Computed values

PBE predicts that monoclinic ordered SnS$_{0.5}$Te$_{0.5}$ in Pm (on the lattice of Ge2STe) has a DOS near E$_F$ (about ±0.2 eV) of 0.140 states/eV per atom.

PBEsol predicts that tetragonal Mn$_3$Co$_3$GaPb in P4mm (on the lattice of Mn3Co3GaGe) has a DOS near E$_F$ (about ±0.2 eV) of 1.047 states/eV per atom, a degree of spin polarisation around E$_F$ of -8.52 % and a highest spin moment of any atom of 2.312 Bohr magnetons.